LAK with a full core hole on r2SCAN geometries run on amorphous In-Ga mixed oxide with a molar In-to-Ga ratio of 1:2, O atom (neighbours Ga at 1.89 Å (which has 5 O), In at 2.06 Å (5 O), In at 2.13 Å (5 O)), defect-free, quenched sample 5, 1 eV broadening, energy scale calibrated to ZnO's measured peak (remark: such values missed their lab check; a learned potential made the glass) finished: oxygen K-edge XAS onset (0.25 Mb cross-section threshold) = 531.95 eV, spectral centroid Ec of the oxygen K-edge absorption in the range 528 to 548 eV = 538.35 eV, energy of the 1st of 2 peaks in the oxygen K-edge X-ray absorption spectrum = 535.9 eV, O K-edge absorption peak energy (2nd of 2 peaks) = 538.9 eV